compound; case; theory; remark; result
amorphous InGaZnO4; "Zn atom (with a share of the trapped electrons; neighbours O at 1.98, 2.01 and 2.10 Å; nearest metal Ga at 2.50 Å; 1.64 Å from the defect) at an O vacancy with one H 2.2 Å away (charge -1; as H on metal; the missing O was bonded to 1 Ga and 2 Zn; the metals nearest to the vacant site are Zn at 1.6 Å, Ga at 1.7 Å, Zn at 1.7 Å, Zn at 2.7 Å and Zn at 3.3 Å)"; r²SCAN; "such values missed their lab check; a learned potential made the glass; it may ionize in a larger cell; metals trap two of the electrons, and in HSE06 such forms are almost never as stable as charge +1"; "quadrupole coupling C_Q of ⁶⁷Zn 10.2 MHz; field-gradient asymmetry η 0.76"
In-Zn-O in the amorphous phase (In:Zn at. ratio 1:2); "Zn atom (bonded to 4 O and 1 H; to 4 O without the defect; 1.87 Å from the defect) at an O vacancy with one H 2.4 Å away (charge -1; as H on metal; the missing O was bonded to 2 In and 2 Zn; the metals nearest to the vacant site are In at 1.8 Å, Zn at 2.2 Å, In at 2.4 Å, Zn at 2.4 Å and Zn at 3.5 Å)"; r²SCAN; "such values missed their lab check; a learned potential made the glass; it may ionize in a larger cell; metals trap two of the electrons, and in HSE06 such forms are almost never as stable as charge +1"; "quadrupole coupling C_Q of ⁶⁷Zn -17.9 MHz; field-gradient asymmetry η 0.44"
amorphous In-Zn oxide (In:Zn = 1:5); "Zn atom (bonded to 5 O; 3.86 Å from the defect) at an O vacancy holding one H (charge +1; as H on metal; the missing O was bonded to 4 Zn; nearest metals Zn at 1.9 Å, Zn at 2.0 Å, Zn at 2.1 Å, Zn at 2.1 Å and Zn at 3.5 Å)"; HSE06 on r2SCAN geometries; "such values missed their lab check; a learned potential made the glass"; quadrupole coupling C_Q of ⁶⁷Zn 10.7 MHz
Ga-Zn-O in the amorphous phase (Ga:Zn at. ratio 1:5); "Zn atom (bonded to 4 O; 3.29 Å from the defect) at interstitial H (charge -1; as a hydroxyl; nearest metals Zn at 2.5 Å, Zn at 2.6 Å, Zn at 2.7 Å, Zn at 2.8 Å and Zn at 2.9 Å)"; LAK on r2SCAN geometries; "such values missed their lab check; a learned potential made the glass; metals trap two of the electrons, and in HSE06 such forms are almost never as stable as charge +1; includes a lasting rearrangement of the glass"; quadrupole coupling C_Q of ⁶⁷Zn -15.8 MHz
amorphous In-Ga-Zn oxide (In:Ga:Zn = 1:1:2); "Zn atom (bonded to 4 O; 3.72 Å from the defect) at an O vacancy holding one H (charge -1; as H on metal; the missing O was bonded to 2 In and 2 Zn; nearest metals Zn at 1.9 Å, In at 2.1 Å, Zn at 2.7 Å, In at 3.0 Å and Ga at 3.2 Å)"; HSE06 on r2SCAN geometries; "such values missed their lab check; a learned potential made the glass; metals trap two of the electrons, and in HSE06 such forms are almost never as stable as charge +1"; quadrupole coupling C_Q of ⁶⁷Zn -21.3 MHz
In-Zn-O in the amorphous phase (In:Zn at. ratio 1:3); "Zn atom (bonded to 4 O; 3.97 Å from the defect) at interstitial H (charge +1; as a hydroxyl; nearest metals Zn at 2.4 Å, Zn at 2.5 Å, Zn at 2.7 Å, In at 2.8 Å and Zn at 3.0 Å)"; LAK on r2SCAN geometries; "such values missed their lab check; a learned potential made the glass"; quadrupole coupling C_Q of ⁶⁷Zn -21.5 MHz
amorphous Ga-Zn oxide (Ga:Zn = 1:1); "Zn atom (with a share of the trapped electrons; neighbours O at 1.85 and 2.33 Å; nearest metal Ga at 2.40 Å; 2.17 Å from the defect) at an O vacancy holding one H (charge -1; as H on metal; the missing O was bonded to 2 Ga and 1 Zn; nearest metals Ga at 1.7 Å, Ga at 2.0 Å, Zn at 2.2 Å, Ga at 3.6 Å and Ga at 3.6 Å)"; HSE06 on r2SCAN geometries; "such values missed their lab check; a learned potential made the glass; metals trap two of the electrons"; "quadrupole coupling C_Q of ⁶⁷Zn -56.6 MHz; field-gradient asymmetry η 0.39"
In-Ga-Zn oxide (amorphous, 3:1:2 metal atomic ratio); "Zn atom (bonded to 5 O; to 4 O without the defect; 2.51 Å from the defect) at interstitial H (charge -1; as a hydroxyl; nearest metals Zn at 2.4 Å, Zn at 2.5 Å, Ga at 2.9 Å, Ga at 3.2 Å and In at 3.3 Å)"; LAK on r2SCAN geometries; "such values missed their lab check; a learned potential made the glass; it may ionize in a larger cell; metals trap two of the electrons, and in HSE06 such forms are almost never as stable as charge +1; includes a lasting rearrangement of the glass"; quadrupole coupling C_Q of ⁶⁷Zn 25.8 MHz
Ga-Zn-O in the amorphous phase (Ga:Zn at. ratio 1:2); "Zn atom (neighbours O at 1.97, 2.02 and 2.03 Å; H at 1.62 Å; nearest metal Zn at 2.72 Å; 1.62 Å from the defect) at an O vacancy with one H 2.8 Å away (charge -1; as H on metal; the missing O was bonded to 3 Ga; the metals nearest to the vacant site are Ga at 1.5 Å, Ga at 1.6 Å, Ga at 2.5 Å, Zn at 3.3 Å and Zn at 3.7 Å)"; LAK on r2SCAN geometries; "such values missed their lab check; a learned potential made the glass; metals trap two of the electrons, and in HSE06 such forms are almost never as stable as charge +1"; "quadrupole coupling C_Q of ⁶⁷Zn 29.7 MHz; field-gradient asymmetry η 0.60"
amorphous In-Ga-Zn oxide (In:Ga:Zn = 2:1:3); "Zn atom (bonded to 4 O; 3.96 Å from the defect) at an O vacancy (charge 0; the missing O was bonded to 2 In, 1 Ga and 1 Zn; nearest metals In at 1.7 Å, Zn at 1.9 Å, Ga at 2.1 Å, In at 2.7 Å and Zn at 3.7 Å)"; HSE06 on r2SCAN geometries; "such values missed their lab check; a learned potential made the glass"; quadrupole coupling C_Q of ⁶⁷Zn 25.1 MHz
amorphous Ga-Zn oxide (Ga:Zn = 2:1); "Zn atom (bonded to 4 O; 3.91 Å from the defect) at an O vacancy (charge 0; the missing O was bonded to 2 Ga and 1 Zn; nearest metals Zn at 1.6 Å, Ga at 1.7 Å, Ga at 2.4 Å, Ga at 3.1 Å and Ga at 3.2 Å)"; r²SCAN; "such values missed their lab check; a learned potential made the glass"; "quadrupole coupling C_Q of ⁶⁷Zn -23.9 MHz; field-gradient asymmetry η 0.14"
amorphous In-Zn oxide (In:Zn = 1:1); "Zn atom (bonded to 4 O; 3.56 Å from the defect) at an O vacancy (charge +2; the missing O was bonded to 1 In and 2 Zn; nearest metals Zn at 2.0 Å, Zn at 2.1 Å, In at 2.2 Å, Zn at 3.4 Å and Zn at 3.6 Å)"; LAK on r2SCAN geometries; "such values missed their lab check; a learned potential made the glass"; quadrupole coupling C_Q of ⁶⁷Zn -27.5 MHz